Simulation summary

[PBEsol] Al2GaCo3 (P4/mmm), Cu substituting for Ga (CuGa), 1 out of 4: energy of substitution = 0.92 eV
[r2SCAN] Zn5Cd3Se4Te4 (R3m), As substituting for Se (AsSe) (site 4 of 4), 1 out of 12: energy of substitution = 1.77 eV
[r2SCAN] Pt4Pd5In4 (P-1), Al substituting for In, 1 in 8: energy of substitution = -0.75 eV
[HSE06] W2CuCaO8 (P-1), F substituting for O (FO) (site 4 of 4), 1 out of 32 (remark: doubtful: it includes the strain energy of another functional's geometry): energy of substitution = -0.55 eV
[PBEsol] RbTlS (P3m1), Te substituting for S, 1 in 9: energy of substitution = 0.22 eV
[BLYP+SOC] Pb2MgSe3 (P-3m1), I substituting for Se (ISe) (next to 6 Pb), 1 out of 12 (remark: doubtful: it includes the strain energy of another functional's geometry): energy of substitution = 0.91 eV
[PBEsol] ilmenite-type MgSiO3, Cd substituting for Si (CdSi), 1 out of 8: energy of substitution = 9.31 eV
[r2SCAN] CoAsS (Pmn21), Cl substituting for S (ClS), 1 out of 8: energy of substitution = 1.11 eV
[r2SCAN] Nb3TiC2P2 (P3m1), S substituting for P (SP) (next to 3 Nb and 3 Ti), 1 out of 8: energy of substitution = -0.58 eV
[r2SCAN] cubic AlN (F-43m), Pd substituting for Al (PdAl), 1 out of 27: energy of substitution = 7.20 eV
[PBEsol] CuNiP (F-43m), Zn substituting for Ni, 1 in 8: energy of substitution = 0.70 eV
[optPBE-vdW] Cs2MoBr6 (Fm-3m), In substituting for Mo, 1 in 4 (remark: doubtful: it includes the strain energy of another functional's geometry): energy of substitution = -0.61 eV